* TiGeO4 [Cmmm]: PET-OMAD-S (machine-learned potential) Voigt–Reuss–Hill shear modulus 113.7 GPa, E_VRH 290.9 GPa, VRH Poisson's ratio 0.280, polycrystalline longitudinal sound velocity 8.488 km/s, transverse sound velocity vt of the polycrystalline aggregate 4.693 km/s, θD from the mean sound velocity 725.1 K